DFT results

- rhombohedral Sr8RuIrO12 in R-3: HSE06 net spin moment 0.1 Bohr magnetons per atom
- FeGeO3 clinopyroxene, (001) face, 5.0 Å film: r2SCAN+rVV10 net spin moment 0.8 Bohr magnetons per atom
- orthorhombic Fr2Ni3S4 in Fmmm, (110) face, 7.6 Å film: r2SCAN+rVV10 net spin moment 0.1 Bohr magnetons per atom
- monoclinic VPt4S3Se7 in Cm, 2D sheet, 2 layers: HSE06+D3(BJ) net spin moment 0.1 Bohr magnetons per atom
- orthorhombic GdPd2Si in Pnma, (100) face, 7.3 Å film: HISS net spin moment 1.9 Bohr magnetons per atom
- orthorhombic BaSr2FeO5 in Immm, (010) face, 11.7 Å film: LDA net spin moment 0.4 Bohr magnetons per atom
- rhombohedral Pd2NiAu in R-3m, (11-20) face, 5.5 Å film: PBEsol net spin moment 0.4 Bohr magnetons per atom
- trigonal TlMnAsI6 in P312: r²SCAN net spin moment 0.6 Bohr magnetons per atom
- orthorhombic Pt3Ni7 in Pmm2, (110) face, 8.4 Å film: r²SCAN net spin moment 0.7 Bohr magnetons per atom
- cubic Rb2ReI6 in Fm-3m, (111) face, 13.0 Å film: TASK (remark: not the ground state) net spin moment 0.3 Bohr magnetons per atom
- tetragonal MnFe2Ni3 in P4/mmm, (101) face, 7.2 Å film: PBEsol (remark: doubtful) net spin moment 1.4 Bohr magnetons per atom
- hexagonal Mn4ZnGaC2 in P-6m2, (11-20) face, 5.7 Å film: PBEsol net spin moment 1.0 Bohr magnetons per atom
- Tm2Si2O7 in C2/m, (110) surface, 5.3 Å film: PBEsol (remark: not the ground state) net spin moment 0.4 Bohr magnetons per atom
- rhombohedral Hf2VS6 in R-3, 2D sheet, 2 layers: WC net spin moment 0.1 Bohr magnetons per atom
- monoclinic Co2Cu5 in C2/m, (100) face, 8.2 Å film: optPBE-vdW net spin moment 0.4 Bohr magnetons per atom
- hexagonal Gd2Tl in P6_3/mmc, (11-20) face, 5.4 Å film: PBEsol net spin moment 5.0 Bohr magnetons per atom
- orthorhombic Fe4Co4PtNi in Amm2: BLYP net spin moment 1.8 Bohr magnetons per atom
- tetragonal Fe2Pd3Au in P4/mmm: r²SCAN net spin moment 1.2 Bohr magnetons per atom
- trigonal Ca3RuFe2O9 in P-3m1: r²SCAN net spin moment 0.7 Bohr magnetons per atom
- Pd3PtNi6 in Pm: HISS (remark: doubtful: the cells may be in different spin or electronic states, so their differences needn't come from the stated change) net spin moment 0.7 Bohr magnetons per atom
- rhombohedral La2ZnVO6 in R-3, (11-20) face, 8.4 Å film: HSE12 net spin moment 0.1 Bohr magnetons per atom
- orthorhombic UWB4 in Cmmm: AM05 (remark: doubtful) net spin moment 0.1 Bohr magnetons per atom
- monoclinic FeCo2 in C2/m, (001) face, 7.9 Å film: PBEsol net spin moment 2.1 Bohr magnetons per atom
- TmAuSn in F-43m, (110) surface, 4.7 Å film: r²SCAN net spin moment 0.6 Bohr magnetons per atom